BaAg2GeS3Se (P21) by HSE06 => mean distance d_avg of the 8 nearest atoms from the Ba site 3.352 Å